{"compound": "low-density amorphous InGaZnO₄ (5.24 g/cm³)", "system": "O atom (bonded to 2 In and 2 Zn; 2.97 Å from the defect) at an O vacancy holding one H (charge +1; as H on metal; the missing O was bonded to 2 In and 1 Ga; nearest metals In at 2.0 Å, Ga at 2.0 Å, In at 2.1 Å, Ga at 3.0 Å and In at 3.5 Å)", "method": "LAK on r2SCAN geometries", "remark": "such values missed their lab check; a learned potential made the glass", "NQCC C_Q for ¹⁷O [MHz]": 2.81}